Calculated properties

1. 4H-carborundum, substitutional Ni impurity at the C site, polytype 4H, quasicubic carbon lattice site, 1×10^20 charge-neutral defects per cm³: HSE06 (partly with r²SCAN force constants) + T-matrix and Boltzmann transport (remark: the same calculation in r2SCAN missed its lab check; from a small supercell, whose images affect the defect strongly) mean phonon-defect scattering rate (2 THz) 3.7 ns⁻¹, mean phonon-defect scattering rate (3 THz) 40 ns⁻¹, mean phonon-defect scattering rate (4 THz) 460 ns⁻¹, mean phonon-defect scattering rate (6 THz) 280 ns⁻¹, mean phonon-defect scattering rate (8 THz) 170 ns⁻¹, mean phonon-defect scattering rate (12 THz) 150 ns⁻¹
2. magnesium monoxide (MgO), substitutional Cu impurity at the Mg site, q = -1, n_def = 1 × 10²⁰ cm⁻³, no scattering by free carriers: HSE06 (partly with r²SCAN force constants) + T-matrix and Boltzmann transport (remark: the same calculation in r2SCAN missed its lab check on dopants that give free carriers; the defect's scattering is probably a little low) mean phonon-defect scattering rate (2 THz) 1.3 ns⁻¹, mean phonon-defect scattering rate (3 THz) 180 ns⁻¹, mean phonon-defect scattering rate (4 THz) 53 ns⁻¹, mean phonon-defect scattering rate (6 THz) 28 ns⁻¹, mean phonon-defect scattering rate (8 THz) 65 ns⁻¹, mean phonon-defect scattering rate (12 THz) 98 ns⁻¹
3. zinc monoxide (ZnO), vacancy on O's site, neutral defects at 1e20 cm⁻³: r²SCAN + T-matrix and Boltzmann transport (remark: this method missed its lab check; the longest shear waves are probably too slow; a lower structure may have been missed; this charge state may not be the stable one) mean phonon-defect scattering rate (0.5 THz) 0.036 ns⁻¹, mean phonon-defect scattering rate (1 THz) 0.40 ns⁻¹
4. aluminium nitride (AlN), substitutional Mn impurity at the Al site, defect density 1e20 cm-3, +2 charge state, 2 unpaired spins, electron-phonon scattering not included: r²SCAN + T-matrix and Boltzmann transport (remark: this method missed its lab check on dopants that give free carriers; the defect's scattering is probably a little low; leaves out scattering by the defect's spin or reorientation) mean phonon-defect scattering rate (2 THz) 0.28 ns⁻¹, mean phonon-defect scattering rate (3 THz) 1.6 ns⁻¹, mean phonon-defect scattering rate (4 THz) 6.6 ns⁻¹, mean phonon-defect scattering rate (6 THz) 84 ns⁻¹, mean phonon-defect scattering rate (8 THz) 94 ns⁻¹, mean phonon-defect scattering rate (12 THz) 130 ns⁻¹